Computed values

- CsAlSe2 (Ama2), (110) surface, 8.3 Å film: GGA-PBEsol surface energy 0.45 J/m2
- TiAuZn₂ (F4̄3m), (110) surface plane, thickness t = 11.0 Å: PET-OMat-S (machine-learned potential) surface energy 1.14 J/m2
- HgSnBi2 (Fm-3m), (110) surface, 13.5 Å film: r2SCAN+SOC (remark: doubtful: it includes the strain energy of another functional's geometry) surface energy 0.19 J/m2
- NiCuAl₄ (P3̄m1), (101̄0) surface plane, thickness t = 9.8 Å: r²SCAN surface energy 1.21 J/m2
- Co2Sn3 (P63/mmc), (0001) surface, 6.3 Å film: optB88-vdW (remark: doubtful: it includes the strain energy of another functional's geometry) surface energy 0.80 J/m2
- Ti₂TaMn (P4/mmm), (110) surface plane, thickness t = 12.6 Å: rev-vdW-DF2 (remark: doubtful: it includes the strain energy of another functional's geometry) surface energy 2.39 J/m2
- GdSeO₃Cl (Pnma), (010) surface plane, thickness t = 3.5 Å: BEEF-vdW (remark: doubtful: it includes the strain energy of another functional's geometry) surface energy 0.44 J/m2
- AuSn₂Sb (R3̄m), (112̄0) surface plane, thickness t = 8.4 Å: LDA (remark: doubtful: it includes the strain energy of another functional's geometry) surface energy 0.76 J/m2
- HfPdCuGa (F4̄3m), (110) surface plane, thickness t = 8.8 Å: GGA-PBEsol surface energy 1.78 J/m2
- Cs₂CdAsH (P2₁/m), (010) surface plane, thickness t = 6.7 Å: GGA-PBEsol surface energy 0.31 J/m2
- Ti4Pd (I4/mmm), (101) surface, 9.1 Å film: r2SCAN+SOC surface energy 2.04 J/m2
- IrCo₃Ni (R3m), (112̄0) surface plane, thickness t = 5.1 Å: LDA (remark: doubtful: it includes the strain energy of another functional's geometry) surface energy 3.34 J/m2
- Pd₂CuIn (P3m1), (112̄0) surface plane, thickness t = 7.3 Å: HISS (remark: doubtful: it includes the strain energy of another functional's geometry) surface energy 0.83 J/m2
- Co₂Ni₈Zn (C2/m), (100) surface plane, thickness t = 6.1 Å: r²SCAN surface energy 2.78 J/m2
- AlB2As3 (I-4m2), (100) surface, 3.5 Å film: r²SCAN surface energy 0.68 J/m2
- CaVGe₃ (P6₃/mmc), (112̄0) surface plane, thickness t = 12.3 Å: SevenNet-0 (machine-learned potential) surface energy 0.99 J/m2